Relaxed structures from a DFT study of the C vacancy at the perfect screw dislocation in SiC (F-43m)

They can include metastable forms and reference structures, such as a clean host or a free molecule. Learned potentials proposed many of the starting structures, and made any amorphous part.

The defect in the dipole's cell (C287Si288, charge +1, net moment 1 μB), relaxed in r2SCAN:
575
Lattice="16.3671 -15.1168 1.5399 15.8743 15.1168 -1.5401 0 0 12.3218" pbc="T T T"
Si 23.154 7.868 -0.747
C 10.638 7.198 -0.573
C 21.363 7.265 -0.591
Si 10.641 5.309 -0.521
Si 12.422 7.833 -0.464
Si 19.551 10.423 -0.458
C 14.236 4.709 -0.383
C 19.586 4.753 -0.441
Si 16.01 5.357 -0.378
C 16 7.244 -0.41
Si 17.779 7.89 -0.439
C 12.416 9.721 -0.435
C 17.77 9.778 -0.396
Si 14.193 10.366 -0.362
Si 14.264 2.822 -0.274
C 14.169 12.253 -0.248
Si 15.935 12.91 -0.217
C 10.924 -0.391 0.049
Si 26.059 0.302 0.048
Si 31.331 0.307 0.025
C 15.871 14.796 -0.022
Si 23.269 0.323 0.081
Si 4.421 0.368 0.072
C 19.772 -2.812 0.311
Si 10.877 -2.28 0.297
C 4.372 2.248 0.3
Si 27.709 2.797 0.337
Si 21.539 -2.168 0.384
C 25.905 2.145 0.442
C 9.128 -2.991 0.525
Si 6.147 2.868 0.505
Si 9.095 -4.819 0.603
C 6.142 4.755 0.583
C 23.401 -5.337 0.667
Si 24.067 5.342 0.693
C 24.067 7.227 0.739
C 7.285 -5.366 0.843
Si 7.937 5.339 0.815
C 7.942 7.231 0.77
Si 25.183 -4.736 0.903
C 22.272 4.755 0.906
Si 9.735 7.831 0.924
C 25.165 -2.783 0.985
Si 22.273 2.888 0.982
Si 20.464 7.903 0.985
C 20.46 9.794 1.035
Si 5.421 -2.138 1.147
C 8.27 -0.462 1.123
C 9.805 2.145 1.074
C 11.551 4.686 1.064
Si 13.331 5.327 1.131
Si 18.686 5.381 1.106
C 13.321 7.215 1.093
C 18.68 7.267 1.083
Si 15.1 7.86 1.131
Si 11.52 10.343 1.094
C 3.649 -2.801 1.204
Si 26.965 -2.249 1.229
C 20.506 2.237 1.203
Si 11.575 2.797 1.176
C 16.91 4.736 1.171
C 15.089 9.748 1.169
Si 16.865 10.396 1.171
C 15.166 2.195 1.303
Si 16.931 2.85 1.277
C 16.835 12.283 1.287
Si 20.521 0.354 1.446
C 26.878 -0.368 1.534
C 18.777 -0.295 1.528
Si 9.947 0.266 1.463
Si 15.228 0.308 1.507
C 5.316 -0.257 1.58
C 13.476 -0.349 1.556
Si 1.749 0.339 1.553
Si 28.681 0.289 1.581
Si 13.519 -2.235 1.747
C 15.404 -12.923 1.754
Si 17.175 -12.267 1.776
C 17.086 -2.833 1.767
Si 18.85 -2.178 1.784
C 28.606 2.167 1.823
Si 3.474 2.874 1.843
C 17.153 -10.381 1.881
Si 13.58 -9.79 1.92
Si 18.93 -9.735 1.942
Si 15.347 -7.256 1.921
C 15.337 -5.37 1.883
Si 17.112 -4.72 1.882
C 11.756 -2.888 1.853
C 11.793 -10.437 1.988
C 13.567 -7.905 1.957
C 18.925 -7.847 1.968
C 20.707 -5.318 2.017
Si 11.765 -4.772 1.959
Si 8.181 -2.25 2.012
Si 9.985 -7.286 2.123
Si 20.708 -7.21 2.065
C 9.986 -5.408 2.123
Si 22.497 -4.699 2.15
C 22.508 -2.794 2.053
Si 6.997 0.444 2.108
C 7.052 2.308 2.098
Si 24.977 2.825 2.126
C 24.982 4.703 2.17
Si 23.157 7.878 2.333
Si 6.377 -4.697 2.446
C 8.858 4.697 2.428
C 26.104 -5.399 2.46
C 6.385 -2.795 2.542
Si 23.118 0.455 2.542
C 23.177 2.311 2.5
Si 8.859 2.804 2.494
Si 21.365 5.387 2.491
C 10.636 7.205 2.508
C 21.366 7.27 2.487
Si 24.298 -2.239 2.59
C 19.586 4.755 2.636
Si 10.644 5.315 2.559
Si 12.42 7.835 2.616
Si 17.778 7.888 2.641
C 12.413 9.723 2.647
Si 19.548 10.418 2.622
C 27.877 -2.887 2.746
Si 19.597 2.873 2.74
C 14.231 4.705 2.698
Si 16.008 5.354 2.702
C 15.998 7.242 2.671
C 17.767 9.775 2.685
Si 14.19 10.368 2.72
Si 2.728 -2.177 2.811
C 12.481 2.162 2.78
C 17.833 2.224 2.835
Si 14.255 2.816 2.807
C 14.166 12.255 2.835
Si 29.645 -2.237 2.853
Si 15.933 12.911 2.867
C 21.443 -0.259 3.026
Si 12.534 0.28 3.045
Si 17.877 0.34 3.032
C 10.732 -0.375 3.134
C 29.602 -0.35 3.058
C 2.628 -0.293 3.061
C 16.132 -0.321 3.073
Si 31.354 0.309 3.094
Si 4.364 0.358 3.144
C 15.872 14.797 3.067
Si 26.073 0.279 3.184
C 18.073 -12.892 3.293
Si 14.509 -12.295 3.331
C 14.42 -2.864 3.303
Si 16.181 -2.207 3.27
C 14.479 -10.41 3.436
Si 16.257 -9.76 3.431
C 18.016 -5.338 3.449
Si 14.439 -4.75 3.415
C 19.771 -2.8 3.389
Si 10.834 -2.251 3.377
C 4.37 2.249 3.381
Si 27.703 2.805 3.429
C 19.827 -10.359 3.49
C 16.246 -7.873 3.462
Si 12.672 -7.282 3.515
Si 18.025 -7.227 3.491
C 12.667 -5.399 3.485
Si 19.795 -4.695 3.511
Si 21.54 -2.143 3.45
C 24.397 -0.458 3.498
C 25.929 2.153 3.533
Si 10.896 -9.8 3.576
Si 21.607 -9.729 3.629
C 10.891 -7.923 3.619
C 21.607 -7.847 3.637
C 9.046 -2.82 3.601
Si 6.136 2.922 3.596
C 23.405 -5.366 3.746
Si 9.065 -4.742 3.68
C 6.137 4.782 3.671
Si 23.399 -7.252 3.796
Si 24.058 5.35 3.779
C 24.064 7.233 3.818
C 7.28 -5.347 3.924
Si 7.94 5.342 3.898
C 7.943 7.229 3.853
Si 25.215 -4.821 3.984
C 22.262 4.765 4.002
Si 9.737 7.821 4.021
C 25.25 -2.99 4.056
Si 22.257 2.89 4.075
C 11.545 4.678 4.147
Si 20.46 7.903 4.065
C 20.453 9.788 4.117
Si 5.421 -2.159 4.226
C 9.785 2.119 4.178
Si 13.328 5.323 4.214
Si 18.684 5.38 4.186
C 13.318 7.213 4.175
C 18.678 7.265 4.163
Si 15.099 7.859 4.212
Si 11.518 10.335 4.185
C 3.647 -2.811 4.284
Si 27 -2.281 4.304
C 20.492 2.25 4.286
Si 11.566 2.783 4.265
C 16.909 4.735 4.25
C 15.087 9.748 4.252
Si 16.865 10.397 4.253
C 15.165 2.194 4.38
Si 16.929 2.849 4.355
C 16.835 12.286 4.37
Si 20.523 0.37 4.512
C 13.473 -0.353 4.603
C 27.047 -0.392 4.576
C 5.256 -0.292 4.638
C 18.772 -0.287 4.606
Si 1.753 0.339 4.647
Si 15.221 0.307 4.569
Si 6.977 0.417 4.626
Si 9.902 0.242 4.721
Si 28.744 0.281 4.65
C 15.412 -12.922 4.833
C 17.084 -2.831 4.849
Si 13.514 -2.238 4.815
Si 17.18 -12.267 4.855
C 11.751 -2.893 4.91
Si 18.847 -2.172 4.861
C 28.622 2.164 4.9
Si 3.475 2.874 4.927
C 17.155 -10.381 4.961
Si 13.581 -9.785 5.004
Si 18.931 -9.737 5.022
C 13.569 -7.901 5.04
C 18.923 -7.851 5.048
Si 15.348 -7.254 5.003
C 15.337 -5.368 4.966
Si 11.763 -4.775 5.027
Si 17.111 -4.719 4.963
C 11.801 -10.429 5.072
Si 20.705 -7.219 5.143
C 20.698 -5.332 5.093
C 22.487 -2.829 5.102
Si 9.983 -7.285 5.187
C 9.983 -5.407 5.172
Si 22.485 -4.72 5.215
C 24.382 -0.474 5.172
C 7.041 2.24 5.157
Si 24.961 2.807 5.185
C 24.97 4.697 5.248
Si 8.174 -2.3 5.269
Si 23.153 7.874 5.416
Si 6.367 -4.71 5.535
Si 24.293 -2.315 5.474
C 8.848 4.692 5.509
C 26.108 -5.422 5.567
C 6.366 -2.822 5.644
C 8.264 -0.47 5.609
C 23.156 2.261 5.571
Si 8.839 2.797 5.574
Si 10.641 5.308 5.645
Si 21.357 5.402 5.571
C 10.637 7.196 5.597
C 21.36 7.277 5.57
C 19.582 4.76 5.719
Si 12.42 7.831 5.701
Si 17.78 7.889 5.722
C 12.413 9.719 5.734
Si 19.551 10.422 5.704
C 27.878 -2.899 5.844
Si 19.589 2.878 5.822
C 14.237 4.709 5.779
Si 16.012 5.356 5.784
C 16.001 7.243 5.752
C 17.77 9.777 5.766
Si 14.189 10.365 5.804
Si 2.731 -2.172 5.893
Si 29.64 -2.24 5.943
C 12.501 2.166 5.863
C 17.827 2.225 5.917
Si 14.265 2.822 5.888
C 14.163 12.252 5.923
Si 15.929 12.909 5.951
C 21.357 -0.304 6.099
Si 26.028 0.241 6.063
Si 12.619 0.28 6.124
Si 17.86 0.34 6.107
Si 23.054 0.449 6.053
C 10.925 -0.391 6.211
C 29.606 -0.354 6.157
C 2.655 -0.287 6.151
C 16.11 -0.32 6.152
Si 31.349 0.307 6.187
Si 4.419 0.368 6.236
C 15.864 14.795 6.153
Si 16.173 -2.206 6.349
C 18.075 -12.891 6.376
Si 14.513 -12.293 6.411
C 14.41 -2.861 6.383
C 14.483 -10.409 6.516
Si 16.258 -9.76 6.511
C 16.246 -7.875 6.542
C 18.013 -5.343 6.528
Si 14.434 -4.747 6.495
C 19.763 -2.815 6.465
Si 10.878 -2.279 6.459
Si 21.531 -2.171 6.512
C 4.372 2.248 6.463
Si 27.688 2.784 6.493
C 19.827 -10.357 6.572
Si 12.667 -7.278 6.596
Si 18.024 -7.23 6.571
C 12.658 -5.393 6.566
Si 19.79 -4.704 6.587
C 25.901 2.116 6.584
Si 10.888 -9.799 6.654
Si 21.606 -9.722 6.719
C 10.881 -7.911 6.699
C 21.606 -7.841 6.721
C 9.128 -2.989 6.686
Si 6.146 2.868 6.667
C 6.142 4.756 6.745
C 23.399 -5.355 6.823
Si 9.095 -4.816 6.764
Si 23.399 -7.246 6.876
Si 24.062 5.352 6.857
C 7.94 7.232 6.933
C 24.066 7.234 6.901
C 7.285 -5.361 7.004
Si 7.937 5.34 6.977
Si 25.19 -4.768 7.051
C 25.186 -2.875 7.101
Si 22.252 2.933 7.144
C 22.259 4.787 7.076
Si 9.731 7.835 7.094
C 9.805 2.146 7.237
C 11.552 4.687 7.228
C 18.682 7.268 7.246
Si 20.465 7.904 7.151
C 20.461 9.795 7.199
Si 5.421 -2.138 7.309
C 8.271 -0.461 7.285
Si 11.576 2.797 7.339
C 16.912 4.736 7.334
Si 13.332 5.327 7.294
Si 18.687 5.382 7.271
C 13.321 7.215 7.258
Si 15.1 7.86 7.294
C 15.088 9.747 7.333
Si 11.51 10.347 7.261
Si 16.864 10.395 7.334
C 3.648 -2.802 7.367
Si 26.96 -2.258 7.372
C 20.493 2.248 7.364
Si 16.934 2.849 7.442
C 15.168 2.194 7.467
C 16.833 12.282 7.451
C 26.899 -0.379 7.619
Si 9.948 0.267 7.625
Si 20.465 0.359 7.591
C 5.315 -0.257 7.743
C 13.477 -0.349 7.72
C 18.742 -0.296 7.689
Si 1.744 0.338 7.722
Si 15.229 0.308 7.673
Si 28.667 0.279 7.709
C 15.412 -12.922 7.916
Si 17.178 -12.266 7.937
C 17.082 -2.835 7.927
Si 13.52 -2.235 7.91
Si 18.843 -2.179 7.939
C 17.155 -10.38 8.042
C 15.335 -5.371 8.044
Si 17.109 -4.722 8.042
C 11.756 -2.887 8.015
C 28.603 2.162 7.976
Si 3.474 2.874 8.006
C 11.792 -10.441 8.145
Si 13.576 -9.792 8.08
Si 18.93 -9.735 8.103
C 13.567 -7.906 8.118
C 18.924 -7.848 8.128
Si 15.346 -7.257 8.082
Si 11.765 -4.771 8.121
Si 20.705 -7.213 8.223
C 20.7 -5.325 8.173
C 22.489 -2.812 8.182
Si 8.181 -2.249 8.173
Si 9.985 -7.283 8.285
C 9.986 -5.406 8.284
Si 22.485 -4.707 8.293
Si 6.997 0.445 8.27
C 7.052 2.309 8.26
Si 24.98 2.808 8.252
C 24.98 4.696 8.322
Si 23.043 0.481 8.548
Si 23.158 7.878 8.497
C 26.093 -5.39 8.636
Si 6.378 -4.696 8.608
Si 24.281 -2.277 8.608
C 23.175 2.318 8.636
C 8.857 4.7 8.59
C 6.385 -2.795 8.704
Si 8.859 2.806 8.656
Si 10.644 5.318 8.723
Si 21.368 5.386 8.666
C 10.634 7.213 8.675
C 21.367 7.27 8.657
C 19.589 4.756 8.804
C 16 7.241 8.832
Si 12.42 7.838 8.779
Si 17.779 7.887 8.803
C 12.409 9.727 8.811
C 17.769 9.774 8.846
Si 19.549 10.417 8.784
C 27.852 -2.881 8.919
C 12.483 2.162 8.943
Si 19.604 2.873 8.911
C 14.233 4.704 8.86
Si 16.009 5.354 8.865
Si 14.188 10.368 8.882
Si 2.726 -2.178 8.974
Si 29.622 -2.238 9.02
C 24.412 -0.507 9.014
C 17.84 2.225 9.004
Si 14.257 2.815 8.97
C 14.157 12.257 8.998
Si 15.926 12.91 9.028
C 29.548 -0.351 9.232
C 2.625 -0.294 9.226
C 16.137 -0.32 9.244
C 21.426 -0.258 9.15
Si 12.536 0.28 9.208
Si 17.884 0.34 9.207
C 15.856 14.796 9.23
C 10.733 -0.375 9.296
Si 26.026 0.267 9.253
Si 31.323 0.307 9.265
Si 4.363 0.359 9.307
Si 16.185 -2.207 9.434
C 18.073 -12.892 9.457
Si 14.502 -12.298 9.487
C 14.423 -2.865 9.465
C 19.774 -2.799 9.545
Si 10.835 -2.251 9.539
C 4.37 2.25 9.543
C 14.478 -10.412 9.596
Si 16.256 -9.761 9.591
C 16.246 -7.873 9.623
C 12.667 -5.4 9.646
C 18.017 -5.337 9.609
Si 14.44 -4.75 9.576
Si 21.54 -2.132 9.579
Si 27.692 2.796 9.573
C 19.827 -10.357 9.651
Si 10.894 -9.805 9.73
Si 12.671 -7.283 9.675
Si 18.025 -7.227 9.651
Si 19.795 -4.692 9.667
C 25.916 2.138 9.674
Si 21.607 -9.726 9.79
C 10.891 -7.925 9.779
C 21.607 -7.842 9.798
Si 9.066 -4.742 9.842
C 9.046 -2.819 9.763
Si 6.136 2.924 9.758
C 6.138 4.786 9.832
C 23.398 -5.351 9.905
Si 24.064 5.337 9.935
Si 23.398 -7.244 9.956
C 7.942 7.24 10.014
C 24.065 7.225 9.979
C 7.281 -5.347 10.086
Si 25.192 -4.782 10.149
Si 7.94 5.348 10.059
C 25.192 -2.903 10.216
Si 22.288 2.841 10.246
C 22.277 4.734 10.172
Si 9.732 7.84 10.181
Si 20.461 7.901 10.23
C 9.785 2.119 10.338
C 11.546 4.678 10.307
C 13.32 7.213 10.334
C 18.679 7.265 10.326
C 20.454 9.787 10.28
Si 11.515 10.346 10.345
C 3.648 -2.812 10.445
Si 5.423 -2.159 10.387
Si 11.566 2.782 10.426
C 16.911 4.735 10.413
Si 13.328 5.323 10.374
Si 18.685 5.379 10.351
Si 15.1 7.859 10.372
C 15.089 9.748 10.41
Si 16.867 10.397 10.412
Si 26.959 -2.271 10.471
C 15.168 2.194 10.544
C 20.514 2.241 10.456
Si 16.933 2.849 10.52
C 16.837 12.286 10.527
Si 15.226 0.307 10.735
Si 20.582 0.366 10.687
C 13.476 -0.353 10.767
C 26.885 -0.385 10.776
C 5.257 -0.292 10.799
C 18.812 -0.287 10.782
Si 1.744 0.338 10.808
Si 28.669 0.281 10.825
Si 6.978 0.417 10.786
Si 9.901 0.242 10.882
C 15.402 -12.924 10.994
Si 17.174 -12.269 11.016
C 17.093 -2.829 11.011
Si 13.516 -2.238 10.977
Si 18.861 -2.172 11.025
C 17.153 -10.382 11.122
C 15.339 -5.368 11.127
Si 17.114 -4.718 11.124
C 11.752 -2.894 11.071
C 28.602 2.162 11.06
Si 3.473 2.874 11.088
C 11.797 -10.435 11.229
Si 13.578 -9.789 11.161
Si 18.931 -9.736 11.183
C 13.569 -7.903 11.2
C 18.925 -7.847 11.209
Si 15.348 -7.255 11.163
Si 11.763 -4.776 11.188
Si 9.984 -7.288 11.346
Si 20.708 -7.214 11.304
C 9.983 -5.41 11.333
C 20.703 -5.319 11.254
C 22.478 -2.796 11.268
C 7.042 2.241 11.317
Si 24.98 2.795 11.327
Si 22.492 -4.71 11.379
Si 8.174 -2.301 11.43
C 24.978 4.685 11.406
C 26.094 -5.382 11.729
Si 6.367 -4.711 11.696
Si 24.252 -2.272 11.669
C 23.222 2.158 11.74
Si 8.839 2.798 11.734
C 8.849 4.693 11.668
Si 21.365 5.385 11.73
C 6.367 -2.823 11.805
C 8.263 -0.471 11.77
C 27.859 -2.883 12.006
C 12.5 2.165 12.022
Si 19.601 2.87 11.985
Si 2.732 -2.171 12.051
Si 29.63 -2.239 12.103
C 17.835 2.224 12.079
C 29.563 -0.352 12.321
C 2.656 -0.287 12.307
C 16.124 -0.319 12.316
C 21.473 -0.311 12.284
Si 12.618 0.28 12.284
Si 17.883 0.339 12.273
C 18.07 -12.892 12.537
C 14.414 -2.86 12.544
Si 16.18 -2.205 12.511
Si 14.505 -12.298 12.569
C 14.478 -10.413 12.677
C 19.827 -10.356 12.733
Si 16.256 -9.762 12.671
C 16.246 -7.875 12.703
Si 18.025 -7.229 12.732
C 12.659 -5.394 12.727
C 18.017 -5.341 12.69
Si 14.436 -4.747 12.656
Si 10.891 -9.802 12.811
Si 12.667 -7.279 12.756
Si 19.795 -4.7 12.754
Si 21.607 -9.719 12.881
C 10.883 -7.914 12.86
C 21.609 -7.834 12.883
Si 23.402 -7.237 13.04
